First-principles data

At the PBEsol rigid separation level, the MoC/HfO2 (2.3 nm)/SiO2 (0.4 nm) stack with 1 Sc in the cap plane, 3 N in the O plane and 2 Re in the contact plane shows an interfacial separation energy of 7.29 J m-2.

According to VASP (PBEsol), the Cu Σ5(310) GB with Ca has an interfacial separation energy of 2.46 J m-2, a GB segregation energy of -1.92 eV per solute, a segregation energy of the most weakly bound solute of -1.92 eV and an excess free volume per unit boundary area of 1.39 angstrom.

At the GGA-PBE level, the (Be, Hf)-codoped Σ5(210) GB in Ir shows an interfacial separation energy of 4.95 J m-2, a GB segregation energy of -1.40 eV per solute, a strengthening/embrittling energy (positive if embrittling) of -0.329 eV per solute and a segregation energy of the most weakly bound solute of -1.49 eV.

At the GGA-PBEsol level, Zr3Si5/Si (Sc first, Ga fraction 1/3 in plane 1, doping 3 × 10²⁰ cm⁻³) shows an interfacial separation energy of 2.79 J m-2 and a depth of the Fermi level E_F inside the slab's energy bands of 0.00 eV.